Calculated properties

C (Fd-3m, No. 227), B–vacancy pair, charge 0, spin 1/2, about Cs symmetry, nucleus: C with 4 C at 1.54 to 1.56 Å, 2.44 Å from the atom with the most spin, mean of 2 alike, the higher in isotropic coupling's size of 2 such
functional: DD-PBE0 on HSE06 geometries
remark: may be spin-contaminated
carbon-13 contact hyperfine coupling: 23.3 MHz
dipolar ¹³C hyperfine coupling constant T (A∥ = a_iso + 2T): 3.70 MHz
net unpaired spin inside the atomic Voronoi polyhedron: 0.028 electrons

4H-SiC (P63mc, No. 186), complex formed by interstitial O and As on the Si site, 4H polytype, charge 0, spin 1/2, on the quasi-cubic site of Si, about C1 symmetry, nucleus: C with 4 Si at 1.86 to 1.88 Å, 1.86 Å from the atom with the most spin
functional: HSE06
remark: this charge is never the stable one; probably depends on the cell's size; rough, as it's sensitive to the k-mesh
carbon-13 contact hyperfine coupling: 46.9 MHz
dipolar ¹³C hyperfine coupling constant T (A∥ = a_iso + 2T): 0.25 MHz